{"formula": "TiRu2Al3", "sg": "P4/mmm", "xc": "PBEsol", "E_f [eV per atom]": -0.56}
{"formula": "rhombohedral NaLaSn2O6", "sg": "R3, no. 146", "case": "on the lattice of NaLaTi2O6", "xc": "HSE06", "calculated E_g [eV]": 5.22}
{"formula": "hexagonal TaTiGe", "sg": "P-62m, no. 189", "xc": "TM", "remark": "doubtful: the average over energy may be far from the value at the Fermi level itself, and can even change the other way", "near-Fermi-level density of states (DOS, window half-width ≈ 0.2 eV) [states/eV per atom]": 0.740}
{"formula": "monoclinic ordered BeZnTe0.5S1.5", "sg": "Cm, no. 8", "xc": "r2SCAN", "minimum optical phonon frequency ω_min at the Γ point (imaginary modes negative) [cm⁻¹]": 74.38}